DFT results

* LiYPt2As2 [#194]: r²SCAN heat of formation -0.99 eV/atom
* MoO3·H2O [#36], without spin polarization: r2SCAN+rVV10 heat of formation -1.62 eV/atom [measured: H2MoO4 (P-1): formation enthalpy -1046 kJ/mol (white form)]
* NaN3 [Immm]: HSE06 heat of formation 0.04 eV/atom [measured: NaN3 (R-3m): formation enthalpy 21 kJ/mol]
* Zr5Sb3As [P63/mcm]: r²SCAN heat of formation -0.94 eV/atom
* Cs4HgTe2 [#156]: r2SCAN+rVV10 heat of formation -0.96 eV/atom
* Na5Li4NS3 [#215]: r²SCAN heat of formation -0.91 eV/atom
* Hf6Be22B [#225]: r²SCAN heat of formation -0.14 eV/atom
* NaPdIn2 [#123]: r²SCAN heat of formation -0.37 eV/atom
* NaMg4Tl4Pb [P4/m]: r²SCAN heat of formation -0.08 eV/atom
* KLi2BN2 [#139]: r²SCAN heat of formation -0.85 eV/atom
* LiCdAl3As4 [#186]: HSE06+D3 heat of formation -0.49 eV/atom
* Rb2PdCl6 [P-3m1]: r2SCAN+rVV10 heat of formation -1.45 eV/atom
* Li3Cu2P2 [#115]: r²SCAN heat of formation -0.51 eV/atom
* ScHf2N [#194]: r²SCAN heat of formation -0.94 eV/atom
* NaScIn2Cl6 [#225]: r2SCAN+rVV10 heat of formation -1.83 eV/atom
* GeWO4 [P2/c]: r2SCAN+D4 heat of formation -1.89 eV/atom